Crystal, Space group, Theory, Result
bcc gold, -, PBE, DOS near EF (about ±0.2 eV) 0.292 states/eV per atom; average band velocity magnitude at EF 13.76 10⁵ m/s; C44 54.99 GPa
rhombohedral aluminum carbide, "R3̄m, rhombohedral", PBE, lowest zone-center optical phonon frequency (negative if imaginary) 169.1 cm^-1